DFT results

According to r²SCAN, CaEuPt₂ (Cmcm) has an atomic volume of 23.6 A^3/atom. At the r²SCAN level, Ba₂SrMoO₆ (R3) shows an atomic volume of 16.7 A^3/atom.